Simulation summary

Task: estimate the DFT (r2SCAN) result for a (110)-oriented surface of A15 AlMo3 (Pm-3n).
Answer: surface formation energy 3.05 J/m²

Q: What does r2SCAN+rVV10 give for the (111) surface of CeRhAs (Pnma)?
A: The surface formation energy is 1.49 J/m².

Q: What does r2SCAN+rVV10 give for a (011)-oriented surface of MnP-type palladium monogermanide?
A: The surface formation energy is 1.26 J/m².

Task: estimate the DFT (PBE) result for a (110)-oriented surface of cubic BaPd intermetallic (Pm-3m).
Answer: surface formation energy 0.43 J/m²

Task: estimate the r2SCAN+D4 result for a (0001)-oriented surface of trigonal lithium bismuth oxide (Li3BiO3) (P-3).
Answer: surface formation energy 0.10 J/m²

Q: What does r2SCAN+rVV10 give for a (001)-oriented surface of orthorhombic antiperovskite Ba3SiO?
A: The surface formation energy is 0.63 J/m².

Task: estimate the r2SCAN+rVV10 result for the (101) surface of KH4F5 (I41/a).
Answer: surface formation energy 0.21 J/m²

Task: estimate the DFT (r2SCAN) result for a (01-15)-oriented surface of rhombohedral rhodium sesquioxide (Rh2O3) (R-3c).
Answer: surface formation energy 1.99 J/m²

Q: What does DFT (r2SCAN) give for the (100) surface of PdAsSe (P213)?
A: The surface formation energy is 0.48 J/m².

Task: estimate the DFT (r2SCAN) result for a (101)-oriented surface of tetragonal barium beryllium silicide (BaBe4Si3) (P4/mmm) (differently terminated).
Answer: surface formation energy 0.95 J/m²

Task: estimate the DFT (r2SCAN) result for a (001)-oriented surface of monoclinic Pd2Pt3Ga intermetallic (Cm).
Answer: surface formation energy 1.32 J/m²

Q: What does DFT (r2SCAN) give for a (110)-oriented surface of tetragonal yttrium nickel arsenide (YNi4As2) (P4_2/mnm) (nonmagnetic calculation)?
A: The surface formation energy is 1.52 J/m².